First-principles data

crystal & case & method & remark & result \\
\hline
polar tetragonal (P4mm) PbTiO$_{3}$(001) slab between the (001) faces of two short-circuited rhodium electrodes & 17 cation planes thick, ending in PbO, fcc Rh strained to fit the film, abrupt single-domain model & TASK on r2SCAN+rVV10 geometries & not checked against measurements & out-of-plane electric field in the film (negative when opposite to the polarization) -1.0 MV/cm \\
bare Ru(0001) surface & methoxo(methyl)bis(methylcyclopentadienyl)hafnium adsorbed on a full inhibitor layer of 3-hexyne (bound by hexyne → C6H9* + ½ H2; 3.2 per nm²), supercell area of 1.57 nm² & r2SCAN+rVV10 & - & minimum distance between hydrogen atoms of the molecule and hydrogen atoms of the inhibitors 2.05 angstrom; precursor Hf height above the top non-hydrogen atom of the undisturbed layer 3.1 angstrom; Q$_{Bader}$(adsorbate) 0.00 e \\
a-In-Ga-Zn-O (In:Ga:Zn = 1:3:2) containing an H_i defect & sample #5 (168 atoms), Fermi level at the CBM, relative to ½H$_{2}$ & HSE06 & a learned potential made the glass; not checked against measurements & formation energy E^f[X^q] of the lowest-energy site, q = +1 -0.82 eV; defect formation energy at the lowest-energy site (q = -1, only the hydride counted for q = -1) 0.62 eV \\
the reaction C2H5* → CH3CH* + H* on Ni/Si-terminated NiSi(010) (axes b < a < c) & - & RPBE//rev-vdW-DF2 & not checked against measurements & reaction energy relative to isolated adsorbed species, without coadsorbate interactions 0.07 eV \\